First-principles data

gas-phase dissociation CH2=C=O → CHCO + H, parent molecule: ketene
functional: ωB97M-V//ωB97X-D3(BJ)
remark: not checked against measurements
bond dissociation energy at 0 K: 4.51 eV

bare Mo(110), reaction MoCl4* → MoCl3* + Cl* (further dissociation; following MoCl5 → MoCl4* + Cl*; the grafted Mo is bonded to four Mo of the surface), 1.12 nm² cell
functional: rev-vdW-DF2//r²SCAN+rVV10
remark: not checked against measurements; other bonds change too
energy change of the reaction: -0.51 eV

Si substituting for Co at the coincidence interface of Si-terminated CoSi2(111) with Ru(0001), one antisite atom per 0.86 nm², matched at 7:13 surface cells, rotated by 5.2°, Ru strained by 2% and 2%
functional: r²SCAN
remark: not checked against measurements; an idealized interface, with no sites tried inside the Ru
impurity segregation energy at the most favourable site with respect to a substitutional lattice site in bulk CoSi2 (negative = exothermic): -0.97 eV

bare monoclinic HfO2(-111), O atom (in C5H7O2; bonded to C, and to Hf of the surface; one of 2 alike) of reacted acetylacetone (enol) (split into C5H7O2 (on Hf) and H (on O)), coverage 0.76 per nm²
functional: r²SCAN+rVV10
remark: other products may be lower
bond length d(O-C): 1.28 Å
d(O–Hf_surf): 2.12 Å
vertical distance above the highest heavy atom of the adsorbate-free surface: 1.0 Å